First-principles data

Crystal; Symmetry; Case; Functional; Mean bond length d_Cl–Ga from the defect Cl to its 4 nearest Ga atoms (72-atom host supercell, 1×1×1 k-mesh) [Å]
wurtzite GaN; P63mc; Cl on N's site, charge +2, C3v symmetry; RPBE at r2SCAN's lattice; 2.367